At the PBEsol on HSE06+D3(BJ) geometries level, the mean line of the regular Mo atoms inside the monolayer MoS2 in a stack of amorphous SiO$_{2}$ on single-layer MoS$_{2}$ (remark: one small model of the interface) shows a standard deviation over atoms of the initial-state Mo 3d shift of 0.02 eV.